Computed values

| compound | space group | method | volume [Å3/atom] |
|---|---|---|---|
| AgAlLiScSe<sub>4</sub> | I-4, No. 82 | r²SCAN | 25 |